Simulation summary

At the PBEsol level, cubic NbV₂In (Fm3̄m, cubic) shows a highest magnetic moment on any atom of 1.57 μB, a magnetization of 0.00 T and an energy advantage of parallel spin alignment over the best alternative arrangement of -90 meV per magnetic atom.
At the r2SCAN+rVV10 level, monoclinic NiCr₂Se₄ (C2/m, monoclinic) shows a highest magnetic moment on any atom of 2.79 μB, a magnetization of 0.00 T and an energy advantage of parallel spin alignment over the best alternative arrangement of -43.2 meV per magnetic atom.
At the r2SCAN level, hexagonal SrMg₅Ge₃ (P6₃/m, hexagonal) shows a net spin moment of 0.00 μB/atom.
According to r2SCAN, orthorhombic TiGa₃Si₂ (Pmmn, orthorhombic) has an average volume per atom of 16.1 Å3/atom.
At the r2SCAN+rVV10 level, rhombohedral InGeTe (R3̄m, rhombohedral) shows an average volume per atom of 31.1 Å3/atom.
According to HSE06, monoclinic TcAs₄ (C2/c, monoclinic) has an average volume per atom of 19.0 Å3/atom.
At the r2SCAN level, orthorhombic AgCu₂AsS₄ (Pmn2₁, orthorhombic) shows a bulk elastic modulus of 73 GPa.
At the r2SCAN level, monoclinic Ce₂MnSe₄ (P2₁, monoclinic) shows a formation enthalpy of -1.79 eV/atom.